Computed values

HCl on 1 ML H-capped Ge(110) (one H atop each top Ge), adsorbed as the whole molecule, 0.74 per square nanometre | rev-vdW-DF2//r2SCAN+rVV10 (remark: not checked against measurements) | ΔE_ads (negative means binding): -0.15 eV
N2 adsorbed on amorphous SiO2 with 4.1 Si-CH3 per nm², coverage 0.69 per nm², intact | r2SCAN+rVV10 (remark: not checked against measurements; one small patch, and a learned potential made the glass) | ΔE_ads (negative means binding): -0.18 eV